DFT results

Compound; Symmetry; System; Theory; Seebeck coefficient at 300 K (doping 1e+18 per cm³) [μV/K]; Seebeck coefficient at 300 K (doping 1e+19 per cm³) [μV/K]; Seebeck coefficient at 300 K (doping 1e+20 per cm³) [μV/K]; Seebeck coefficient at 300 K (doping 1e+21 per cm³) [μV/K]
SrYGa3O7; No. 35; p-type conduction; HSE06 + spin-orbit coupling; 710; 512; 318; 138